DFT results

With transition-state theory on r²SCAN+rVV10, we obtain for tricarbonyl(1,3-cyclohexadiene)ruthenium adsorbed on a full inhibitor layer of trimethoxy(propyl)silane (bound by Si(nPr)(OMe)3 + H* → SiC5H13O2* + CH4O; 2.8 per nm²) on amorphous SiO2 surface with an OH density of 4.1 nm⁻² (slab cell with a surface area of 1.45 nm²) (remark: not checked against measurements; one patch of a glass that a learned potential made; the slab has a lower form; with estimated vibrations) a log10 of the rate constant of molecular desorption in s⁻¹ (150 °C) of 12.2.